## In2GaO4 in Fd-3m
r2SCAN+rVV10 results
633 nm reflectivity contrast between light polarizations: 0 points
avg. imaginary dielectric constant from band-to-band transitions (800–2500 nm): 1.3
mean absorption cross section per unit volume of a small sphere in water at wavelengths from 700 to 1350 nm: 38.5 μm² per μm³
mean absorption cross section per unit volume of a small sphere in water at wavelengths from 400 to 700 nm: 14.2 μm² per μm³

## TiMoC2 in I41/amd
DFT (PBEsol) results
shear modulus: 209 GPa
elastic modulus (E): 515 GPa

## CuGa2F7 in C2/c
r2SCAN+D4 results
ρ_calc: 4.54 g cm⁻³
signed distance to the hull of all other phases (positive above): 78 meV per atom

## Ti8Si in I4/mmm
DFT (r2SCAN) results
atomic volume: 16.5 Å^3/atom